Simulation summary

Cr₂PN₃ [Cmc2₁] | r2SCAN | D_calc: 4.70 g cm⁻³ | E_hull (compound itself excluded from the hull): 197 meV atom⁻¹ | atomisation energy per atom: 4.62 eV atom⁻¹
ZnCN₂ [R3̄m] | r2SCAN+rVV10 | D_calc: 4.18 g cm⁻³ | E_hull (compound itself excluded from the hull): 29 meV atom⁻¹ | atomisation energy per atom: 4.88 eV atom⁻¹
K₃Na₃Sc₂In₄O₁₂ [C2/m] | r2SCAN | D_calc: 4.87 g cm⁻³ | E_hull (compound itself excluded from the hull): 28 meV atom⁻¹ | atomisation energy per atom: 4.63 eV atom⁻¹
HfTaAu [P4/nmm] | r2SCAN | D_calc: 16.34 g cm⁻³ | E_hull (compound itself excluded from the hull): 36 meV atom⁻¹ | atomisation energy per atom: 6.27 eV atom⁻¹ | N(E_F): 0.75 per eV per atom
zincospiroffite (Zn₂Te₃O₈) | r2SCAN | D_calc: 5.54 g cm⁻³ | E_hull (compound itself excluded from the hull): -15 meV atom⁻¹ | atomisation energy per atom: 3.78 eV atom⁻¹
NaCaTiTaO₆ [Pc] | r2SCAN | D_calc: 5.64 g cm⁻³ | atomisation energy per atom: 6.45 eV atom⁻¹
Sc₃RuC₄ [Immm] | r2SCAN | D_calc: 5.13 g cm⁻³ | E_hull (compound itself excluded from the hull): -93 meV atom⁻¹ | atomisation energy per atom: 6.69 eV atom⁻¹ | N(E_F): 0.33 per eV per atom
Cu5Zn4Al [P4/m] | r2SCAN | D_calc: 8.04 g cm⁻³ | E_hull (compound itself excluded from the hull): 16 meV atom⁻¹ | atomisation energy per atom: 3.04 eV atom⁻¹ | N(E_F): 0.21 per eV per atom
Ge₂SbO₆ [P4₂/mnm] | r2SCAN | D_calc: 6.24 g cm⁻³ | E_hull (compound itself excluded from the hull): 178 meV atom⁻¹ | atomisation energy per atom: 4.53 eV atom⁻¹ | N(E_F): 0.20 per eV per atom
Be₁₂SiB₆ [P3m1] | r2SCAN | D_calc: 2.21 g cm⁻³ | E_hull (compound itself excluded from the hull): 77 meV atom⁻¹ | atomisation energy per atom: 4.58 eV atom⁻¹ | N(E_F): 0.11 per eV per atom
2H-VTe₂ | r2SCAN+D4 | D_calc: 6.41 g cm⁻³ | E_hull (compound itself excluded from the hull): 136 meV atom⁻¹
Ag [Pmna] | r2SCAN | D_calc: 10.26 g cm⁻³ | E_hull (compound itself excluded from the hull): 27 meV atom⁻¹ | atomisation energy per atom: 2.84 eV atom⁻¹ | N(E_F): 0.26 per eV per atom; vs measured: Ag (Fm-3m): density = 10.5 g/cm³ (bulk), cohesive energy = 68.4 kcal/mol (298 K)
AlTe [R3m] | r2SCAN+rVV10 | D_calc: 4.09 g cm⁻³ | E_hull (compound itself excluded from the hull): 3 meV atom⁻¹ | atomisation energy per atom: 3.55 eV atom⁻¹
In₆Ga [Pbcm] | r2SCAN | D_calc: 7.08 g cm⁻³ | atomisation energy per atom: 2.44 eV atom⁻¹ | N(E_F): 0.44 per eV per atom
MnScGaS₄ [Pnma] | r2SCAN | D_calc: 3.43 g cm⁻³ | E_hull (compound itself excluded from the hull): 22 meV atom⁻¹ | atomisation energy per atom: 4.52 eV atom⁻¹
Y₂Ti₂O₇ [P2₁] | r2SCAN | D_calc: 4.98 g cm⁻³ | E_hull (compound itself excluded from the hull): -19 meV atom⁻¹ | atomisation energy per atom: 7.06 eV atom⁻¹; vs measured: Y2Ti2O7 (Fd-3m): density = 5.03 g/cm³
Sc7ZrO4 [P1] | r2SCAN | D_calc: 4.18 g cm⁻³ | E_hull (compound itself excluded from the hull): 67 meV atom⁻¹ | atomisation energy per atom: 5.85 eV atom⁻¹ | N(E_F): 0.44 per eV per atom
BeMoO₄ [I4̄] | r2SCAN | D_calc: 2.45 g cm⁻³ | E_hull (compound itself excluded from the hull): 13 meV atom⁻¹ | atomisation energy per atom: 5.82 eV atom⁻¹
Cs₂RbGaOS₂ [P2₁/c] | r2SCAN | D_calc: 3.84 g cm⁻³ | E_hull (compound itself excluded from the hull): 5 meV atom⁻¹ | atomisation energy per atom: 3.46 eV atom⁻¹
V₃Co₂PN [Fd3̄m] | r2SCAN | D_calc: 7.12 g cm⁻³ | E_hull (compound itself excluded from the hull): 21 meV atom⁻¹ | atomisation energy per atom: 5.33 eV atom⁻¹ | N(E_F): 0.33 per eV per atom
NbCoGe [Pnma] | r2SCAN | D_calc: 8.89 g cm⁻³ | E_hull (compound itself excluded from the hull): 93 meV atom⁻¹ | atomisation energy per atom: 5.43 eV atom⁻¹ | N(E_F): 0.32 per eV per atom
epsilon-MoO₃ | rev-vdW-DF2 | D_calc: 4.64 g cm⁻³ | E_hull (compound itself excluded from the hull): 26 meV atom⁻¹; vs measured: MoO3 (orthorhombic, Pnma): density = 4.71 g/cm³
ε-Cu₃Sn [Pmmn] | r2SCAN+rVV10 | D_calc: 9.29 g cm⁻³ | E_hull (compound itself excluded from the hull): 18 meV atom⁻¹ | atomisation energy per atom: 3.95 eV atom⁻¹ | N(E_F): 0.26 per eV per atom; vs measured: density = 8.9 g/cm³ (orthorhombic Cu3Ti type)
AgAlSi₂As₄ [I4̄] | r2SCAN | D_calc: 4.57 g cm⁻³ | E_hull (compound itself excluded from the hull): 53 meV atom⁻¹ | atomisation energy per atom: 3.59 eV atom⁻¹
CuAlTeS [Cc] | r2SCAN | D_calc: 4.62 g cm⁻³ | E_hull (compound itself excluded from the hull): 45 meV atom⁻¹ | atomisation energy per atom: 3.83 eV atom⁻¹
Nd₂WO₆ [P2₁2₁2₁] | HSE06 | D_calc: 7.13 g cm⁻³ | E_hull (compound itself excluded from the hull): 12 meV atom⁻¹; vs measured: Nd2WO6 (monoclinic, scheelite-related, C2/c): density = 7.55 g/cm³ (single crystal, X-ray density, X-ray diffraction)
GeAs₂ [P4̄2₁m] | r2SCAN | D_calc: 4.89 g cm⁻³ | E_hull (compound itself excluded from the hull): 22 meV atom⁻¹ | atomisation energy per atom: 3.25 eV atom⁻¹
Zn₁₅In₂P₁₂ [F222] | r2SCAN | D_calc: 4.67 g cm⁻³ | E_hull (compound itself excluded from the hull): 18 meV atom⁻¹ | atomisation energy per atom: 2.60 eV atom⁻¹
ScCo4In [F-43m] | r2SCAN | D_calc: 7.90 g cm⁻³ | E_hull (compound itself excluded from the hull): 7 meV atom⁻¹ | atomisation energy per atom: 4.40 eV atom⁻¹ | N(E_F): 1.07 per eV per atom
InAl₂Sb₃ [P3m1] | r2SCAN+rVV10 | D_calc: 4.78 g cm⁻³ | E_hull (compound itself excluded from the hull): 14 meV atom⁻¹ | atomisation energy per atom: 3.30 eV atom⁻¹
CsScP2Se6 [Cm] | r2SCAN+rVV10 | D_calc: 3.58 g cm⁻³ | atomisation energy per atom: 3.66 eV atom⁻¹
Rh₃Zn₂Si [P3̄m1] | r2SCAN | D_calc: 10.01 g cm⁻³ | E_hull (compound itself excluded from the hull): -14 meV atom⁻¹ | atomisation energy per atom: 4.68 eV atom⁻¹ | N(E_F): 0.21 per eV per atom